{"compound": "gas-phase reaction Zr(CH3)2Cp2 → Zr(CH2)Cp2 + CH4", "method": "RPBE//PBE0-D3(BJ)", "remark": "not checked against measurements", "reaction enthalpy at 298 K [kJ/mol]": 100.0}
{"compound": "romarchite (SnO)", "system": "Mg interstitial (Mg(i))", "method": "hybrid DFT (HSE06)", "distance from the Mg atom to its nearest neighbour, O (charge +2) [Å]": 1.97, "distance from the Mg atom to its nearest neighbour, O (charge +1) [Å]": 1.99, "distance from the Mg atom to its nearest neighbour, O (charge 0) [Å]": 2.00}